## Zn4YMg8 (I4/mmm, tetragonal), Cd substituting for Mg (Cd_Mg) (14-fold site), 1 in 32
HSE06 results
electronic density of states near the Fermi level (within about 0.4 eV): 0.293 states/eV per atom

## TaCr2 (Fd-3m), Mn substituting for Ta, 1 in 8
r2SCAN results
electronic density of states near the Fermi level (within about 0.4 eV): 0.781 states/eV per atom
spin polarization ratio near the Fermi energy: 6.98 %
total spin magnetic moment of the cell: 4.613 Bohr magnetons
largest on-site spin moment: 3.682 Bohr magnetons